crystal; space group; case; functional; remark; result
WSSe bilayer on the AbA BcB-to-AbA CaC sliding path, upper layer Se-W-S and lower layer S-W-Se (bottom to top); -; in-plane lattice strained -4% along both axes, site letters run upward, cations lowercase and anions uppercase; r2SCAN+rVV10; not checked against measurements; "lateral sliding barrier divided by the in-plane cell area 1.260 meV Å⁻²; maximum interlayer shear stress 353 MPa; monolayer 2D elastic constant C11 196.0 N/m; monolayer 2D elastic constant C12 38.0 N/m"
gas-phase dissociative ionization e⁻ + AlMe2(NC4H8) → AlMe2 + NC4H8⁺ (rearranged) + 2 e⁻; -; ligand: pyrrolidino; r2SCAN-D4//ωB97X-D3(BJ); not checked against measurements; minimum energy thermochemically required for the reaction at 0 K 9.11 eV
amorphous-phase La₂Si₂O₇; -; one H2 molecule, lowest-energy site in one cell, centered 2.55 Å from the nearest atom of the pristine glass, shortest contact H–O 2.25 Å; r2SCAN on r2SCAN+rVV10 geometries; "not checked against measurements; a learned potential made the glass"; solution energy (relative to the free gas, negative if bound) 0.07 eV
InAlP2 (P-4m2) with C on 6.25% of the Al sites (6.8×10²⁰ cm⁻³); -; ordered alloy, periodic array of neutral dopants, at the undoped r2SCAN lattice, site symmetry m, no spin-orbit coupling; LAK on r2SCAN geometries; "not checked against measurements; another form is close in energy, and other methods may prefer it"; electron–dopant scattering potential (rms matrix element × cell volume) for states 1.11 Å⁻¹ apart and 0.14 eV from the band edge 73 eV Å³
S on O's site near the interface of amorphous Al2O3 on monolayer MoS2; -; 6.6 Å into the amorphous Al2O3 from interface 1, at a site bonded to 3 Al; HISS; "one site in one model; a metastable level in HSE06; includes a wider rearrangement of the stack; the same calculation in HSE06 missed its lab check"; thermodynamic charge transition level ε(+2/+1) relative to the valence band maximum of monolayer MoS₂ 1.92 eV
TaP; I41md; free-standing 1.57 nm diameter [110] nanowire, 58 atoms per repeat, as Ta29P29; DFT-r2SCAN; "not checked against measurements; partly reconstructed from the ideal cut; magnetic here, unlike the bulk, perhaps spuriously"; "per-atom excess energy E_exc vs. bulk (0 K) 0.626 eV per atom; excess energy normalized by the nominal surface area at 0 K 2.50 J m-2"
amorphous SiOC (9 at.% C, no H, modeled as Si₄₂C₁₀O₆₄); -; reaction Si-O + CH3OH → Si-OCH3 + H-O of one molecule with one Si-O bond, representative 1.67 Å Si–O bond in the empty glass, attacked Si with 3 O + 1 C, leaving O with 2 Si at 131° to the bond; r2SCAN+rVV10; the glass is a bond-switching model; "Bader charge on the attacked Si atom 3.09 e; Bader charge of the leaving oxygen -1.62 e"
gas-phase dissociative ionization e⁻ + Hf(OMe)4(PMe3) → Hf(OMe)3(PMe3) + OCH3⁺ (rearranged) + 2 e⁻; -; -; r2SCAN-D4//ωB97X-D3(BJ); not checked against measurements; minimum energy thermochemically required for the reaction at 0 K 12.21 eV
SiH₃CH₃(ads) → SiH₂CH₃(ads) + H(ads) on NiSi₂(111) (Si termination, Ni precoverage 15.6 nm⁻²); -; supercell area of 1.15 nm²; rev-vdW-DF2; this method missed its lab check on clean surfaces' barriers; "activation energy (E_a) relative to the adsorbed reactant state 0.04 eV; reverse activation barrier from the separately adsorbed products 0.13 eV; transition-state energy referenced to the vapour-phase reactant -1.57 eV"
Mg3CdTe4; P-43m; Ta on Cd's site, an ordered alloy; DD-RSH-CAM; "spin-orbit coupling matters here, and is left out; less sure for a partly filled d or f shell; a charge may not be stable"; "(3+/2+) level relative to the valence band maximum 0.25 eV; (3+/2+) level's depth below the conduction band minimum 3.11 eV"
luzonite-type Ga₀.₇₅Al₀.₂₅As; -; Fe in an interstitial position, atomically ordered alloy, each species in equilibrium with its pure elemental phase; rev-vdW-DF2 with HSE06 band edges; "a lower state may be missing; not checked against measurements"; "formation energy ΔE_f with the Fermi level at the center of the bandgap 2.54 eV; stable charge state q at midgap E_F 1 e"
a-InGaZnO (In:Ga:Zn = 1:3:6) with one O atom replaced by F; -; at an O position whose bonds to Zn were 1.97, 1.97, 1.98 and 2.07 Å long before the defect was created; HSE06 (relaxed in HSE06); "a learned potential made the glass; not checked against measurements; one site in one model"; Fermi level, counted upwards from the conduction band minimum, at which the ion takes two electrons and parts into a neutral O vacancy and a distant ion (charge +1) 0.50 eV
reaction I2* → 2 I* on N-terminated ε-TaN(10-11); -; -; r2SCAN+rVV10//rev-vdW-DF2; "the same calculation in rev-vdW-DF2 missed its lab check; no saddle, as the path falls straight to the products; a reactant or product has no intact minimum"; top of the proposed energy profile, with the gas-phase reactant as the zero of energy -1.14 eV
non-crystalline Ga-Zn oxide of metal composition Ga:Zn = 1:1; -; hydroxyl's O at interstitial H (charge +1); r2SCAN with a full core hole; "such values missed their lab check; a learned potential made the glass; some sites include a lasting rearrangement of the glass"; "defect-induced shift of the O K-edge XANES centroid for the same atom (mean of 32 sites) 0.88 eV; O K-edge absorption centroid shift relative to the same atom without the defect, minimum over 32 sites 0.51 eV; change in centroid energy of an atom's O K-edge absorption on introducing the defect, highest of 32 sites 1.43 eV; standard deviation (1σ) of the O K-edge absorption centroid shift over 32 sites 0.22 eV; mean change in the first moment of the O K-edge absorption spectrum of each atom on introducing the defect, over the 6 O atoms bonded to 2 Ga 1.03 eV; mean O K-edge XAS centroid shift for the 12 sites bonded to 1 Ga and 1 Zn, relative to the same atom in the defect-free structure 0.85 eV"
nitrogen vacancy (V_N) close to the interface of single-layer WSe₂ with h-BN; -; 1.9 Å into the h-BN from interface 1, at a site bonded to 3 B; r2SCAN+rVV10; "one site in one model; one charge is only metastable; includes a wider rearrangement of the stack; not converged with the cell's size; the same calculation in HSE06 missed its lab check"; thermodynamic charge transition level ε(+1/0) relative to the valence band maximum of monolayer WSe₂ 1.44 eV
ferroelectric orthorhombic (Pca2_1) Hf₀.₅Zr₀.₅O₂(111) sandwiched between short-circuited Pt(111) electrodes; -; 6 cation planes thick, ordered alloy, fcc Pt strained to fit the film, abrupt single-domain model, polarization counted from cubic fluorite, with Y in place of all the outermost cations and 1/2 O removed for each outermost cation at its top interface, polarized away from the top interface, planes counted from the interface that the polarization points away from; r2SCAN+rVV10; not checked against measurements; "average Bader charge of the cations in cation plane 1 2.16 e; average Bader charge of the cations in cation plane 2 2.67 e; average Bader charge of the cations in cation plane 3 2.67 e; average Bader charge of the cations in cation plane 4 2.67 e; average Bader charge of the cations in cation plane 5 2.67 e; average Bader charge of the cations in cation plane 6 2.58 e"
Zr migration in bulk Ir; -; -; RPBE; the same calculation in r2SCAN missed its lab check; "energy of Zr in the substitutional position above its ground-state configuration there 0.00 eV; energy of the Zr–vacancy complex on Ir sites above the most stable Zr configuration there 1.42 eV"
the gas-phase silylation Ir(hfac)(CO)2 + SiH4 → Ir(SiH3)(CO)2 + Hhfac; -; Hhfac: hexafluoroacetylacetone (enol), hfac: hexafluoroacetylacetonate; ωB97M-V//ωB97X-D3(BJ); not checked against measurements; enthalpy of the singlet transition state for step 1 of 2 relative to the separated reactants at 298 K 49.1 kJ mol⁻¹
In₂O₃ with an amorphous structure; -; O atom (bonded to 4 In at 2.15 to 2.34 Å), melt-quench model no. 5, without defects; DFT-r2SCAN; "such values missed their lab check; a learned potential made the glass"; "C_Q(¹⁷O) -3.21 MHz; quadrupole asymmetry parameter η 0.75"
CH₃CH₂I on Mo(110) with 8.9 preadsorbed Cl atoms per nm²; -; supercell area of 1.12 nm²; RPBE//rev-vdW-DF2; the same calculation in rev-vdW-DF2 missed its lab check on clean surfaces; adsorption energy, with more negative values meaning stronger binding 0.22 eV
stepwise complex formation reaction [Pt(H₂O)₄]²⁺ + Br⁻ ⇌ [PtBr(H₂O)₃]⁺ + H₂O in aqueous medium; -; -; ωB97M-V/SMD//B3LYP-D4 with 12 explicit outer waters plus a DLPNO-CCSD(T) correction found without them; "the same calculation in ωB97M-V/SMD missed its lab check; the method's mean absolute error on like measurements is 2.3 log units"; log10 of the association constant at 25 °C 6.6
hafnon (HfSiO₄); -; complex of a Si antisite on the Hf site and a Si antisite on the Hf site, charge 0, atom: O with 2 Si at 1.64 to 1.69 Å, 1.7 Å from the defect; r2SCAN ΔSCF; such values missed their lab check; "O 1s core-level shift relative to the perfect crystal 0.14 eV; O 1s initial-state CLS vs. defect-free bulk -0.17 eV; ΔE_B(O 1s) due to final-state effects (vs. the pristine host) 0.31 eV"
amorphous phase of In-Ga-Zn-O with 1:1:2 cation stoichiometry; -; "Zn atom (bonded to 6 O; to 5 O without the defect; 2.54 Å from the defect) at interstitial H (charge -1; as a hydroxyl; nearest metals Zn at 2.5 Å, Zn at 2.5 Å, Zn at 2.7 Å, Ga at 2.8 Å and In at 3.1 Å)"; HSE06 on r2SCAN geometries; "such values missed their lab check; a learned potential made the glass; it may ionize in a larger cell; metals trap two of the electrons, and in HSE06 such forms are almost never as stable as charge +1; includes a lasting rearrangement of the glass"; ⁶⁷Zn quadrupole coupling constant (C_Q) -14.4 MHz
non-crystalline In-Ga oxide of metal composition In:Ga = 1:5; -; "O atom (bonded to 3 Ga; 2.61 Å from the defect) at interstitial H (charge -1; as H on metal; nearest metals Ga at 1.7 Å, Ga at 1.8 Å, Ga at 2.7 Å, Ga at 3.2 Å and Ga at 3.2 Å)"; DFT-r2SCAN; "not checked against measurements; a learned potential made the glass; usually not the lowest form at this charge; without the cell's charged background, about 0.2 eV higher per unit of positive charge; with the core hole its sign may differ"; "initial-state contribution to the O 1s binding energy shift from the average over O atoms in the defect-free film 0.81 eV; initial-state chemical shift of the O 1s XPS binding energy from the same atom's defect-free value -0.05 eV"
NH/TiN(111) (1 ML, bulk-continuation N sites); -; "C atom (bonded to 3 H and Al; one of 2 alike) of intact adsorbed AlMe2(OiPr), adsorption density 1.08 nm⁻²"; r2SCAN ΔSCF on r2SCAN+rVV10 geometries; "not checked against measurements; an idealized termination; the hole is probably overscreened in this small cell"; "C 1s CLS (reference: C bonded to 3 H and Al in gas-phase Al(CH3)2(OiPr), work function φ of the adsorbate-free surface added) -3.21 eV; final-state (screening) part of the C 1s shift (relative to C bonded to 3 H and Al in gaseous AlMe2(OiPr), after adding the adsorbate-free surface's work function) -1.53 eV"
ordered Hf₀.₅Zr₀.₅O₂; Pc; complex of an Al atom occupying a Zr lattice site and a Ta atom occupying a Hf lattice site, ordered phase of the alloy, minimum-energy defect configuration at each q; DD-r2SCAN; not checked against measurements; "relaxation volume for q = -2, E_F at the VBM 1.2 Å3; relaxation volume in charge state -2 with the Fermi level at the conduction band minimum -3.1 Å3; change in formation energy per unit tensile biaxial strain in the (001) plane for charge state -2 with the Fermi level at the valence band maximum -18 meV/%; dE^f/dε under [100] uniaxial tension, charge state -2, E_F = E_V 7 meV/%"
diffusion of the pair of substitutional C and a vacancy on Si sites along the coincidence interface of tetragonal MoSi2(110) with Ta-terminated WC-type TaN(0001); -; 4:9 supercell match, relative rotation 0.1°, with the strain (2.8% and 2.5%) applied to TaN; DFT-r2SCAN; "this method missed its lab check; an idealized interface; may be too low, as the bulk's cell is small"; segregation energy relative to the same defect in bulk MoSi₂ (negative = favourable) -3.44 eV
Si0.5Ge0.5(100), with OH on each dimer's Si and H on its Ge, on alternate sides of the row; -; "band of the Hf-O stretch of O bonded to Hf and Si (mixed with the motion of the slab's own bonds; one mode per cell) at the reacting site after the step O-H* + Hf(NMe2)4 → O-Hf(NMe2)3* + HNMe2, 1.2 nm² cell"; DFT-PBEsol; "not checked against measurements; one random arrangement of the alloy; the product may have lower forms"; IR band intensity per simulation cell (electric field along the surface normal) 9.0 km/mol
trivalent Si center back-bonded to two Si atoms and one O atom near the Si(001)/SiO₂ interface; -; 1.2 Å into the Si from interface 1, total charge 0, reaction: Si• + H2 → Si-H + H; DFT-r2SCAN; "one path at one site in one model; the same calculation in HSE06 missed its lab check"; energy of the separated products relative to the separated reactants 1.02 eV
alpha-Al₂O₃; -; complex of a Ge atom occupying an Al lattice site and a N atom occupying an O lattice site, charge +1, spin 1/2, about C1 symmetry, nucleus: O with 4 Al at 1.86 to 2.05 Å, 2.7 Å from the atom with the most spin, mean of 2 alike; DD-PBE0 on HSE06 geometries; -; "¹⁷O isotropic hyperfine coupling constant -13.8 MHz; anisotropic ¹⁷O hyperfine coupling constant b (A∥ = a + 2b) -7.06 MHz; ¹⁷O NQCC 2.39 MHz; Voronoi spin population of the atom 0.039 electrons"
gaseous Pt(CH3)2(NH2)2(cod); -; cod: 1,5-cyclooctadiene; ωB97X-D3(BJ); -; magnitude of the dipole moment 1.61 D
Si3Ge (P-4m2) with P on 0.521% of the Si sites (1.9×10²⁰ cm⁻³); -; ordered alloy, periodic array of neutral dopants, site beside 4 Si, at the undoped r2SCAN lattice, site symmetry -42m, no spin-orbit coupling; TASK on r2SCAN geometries; "the same calculation in HSE06 missed its lab check; another form is close in energy, and other methods may prefer it; the sampled k-points may miss some valleys"; "electron optical effective mass (undoped host, same electron concentration, jellium background) 0.445 m0; bare free-carrier plasmon energy of the impurity-free host with the same number of added electrons in jellium 0.764 eV"